Simulation summary

film of tetragonal Mo2B (101) on hexagonal AlN (11-20) by r²SCAN+rVV10 with HSE06 band edges (remark: this method failed a lab check: a barrier's change between two metals on one substrate) -> n-type Schottky barrier height 2.38 eV, p-type Schottky barrier height 3.27 eV
a-Si0.7B0.3O1.85/GaN interface by r²SCAN with hybrid band edges (remark: a learned potential made the glass; this method failed a lab check: barrier for electrons) -> conduction band offset (CBO, Si0.7B0.3O1.85 relative to GaN) 4.29 eV